First-principles data

At the DFT (PBEsol) level, antisite disorder in Al3Ti (space group I4/mmm) (D022 structure, long-range order parameter 0.50, where 1 is ordered and 0 random, begun with parallel moments) (remark: a cell changed shape, which a film might not allow; relaxed without spin) shows a shortest Ti–Ti distance of 2.74 Å, a minimum interatomic distance r_min for Ti-Al pairs of 2.68 Å and a shortest Al–Al distance of 2.66 Å.
At the DFT (PBEsol) level, a random distribution of Ti on the Al sublattice of AlIr (space group Pm-3m) (2.8 per 100 lattice sites, or 6% of the Al sites) shows a shortest Ti–Ti distance of 3.07 Å, a minimum interatomic distance r_min for Ti-Al pairs of 2.95 Å, a minimum interatomic distance r_min for Ti-Ir pairs of 2.59 Å, a shortest Al–Al distance of 2.97 Å, a minimum interatomic distance r_min for Al-Ir pairs of 2.58 Å and a shortest Ir–Ir distance of 2.97 Å.